Simulation summary

When the 5-cation-layer free-standing R3 HfO₂(111) slab (indexed on a 5.1 × 5.1 × 5.1 Å cell, with 2 H2O taken up on each face per 44 Å² cell, faces named by its polarization as cut) is calculated with one-shot HSE06 on r2SCAN+rVV10 orbitals and geometries (remark: not checked against measurements; the film left that phase as it relaxed, and what it became depends on the search), the slab energy in excess of the bulk crystal and free H₂O at 0 K, divided by the total area of both surfaces is -0.065 J m⁻² and the ΔE vs. bulk m-phase (P21/c) and free H₂O at 0 K is 193.1 meV per cation.
When a freestanding (011)-oriented antipolar Pbca ZrO₂ thin film with a thickness of 3 cation layers (indices in the a, b, c = 10.1, 5.3, 5.1 Å setting, adsorbate-free) is calculated with r2SCAN+rVV10 (remark: not checked against measurements; the film left that phase as it relaxed, and what it became depends on the search), the surface excess energy per unit area relative to the parent crystal, averaged over both sides is 1.687 J m⁻², the energy measured from that of the bulk P21/c monoclinic structure is 1314.3 meV per cation and the magnitude of the vacuum-level step across the film is 0.01 eV.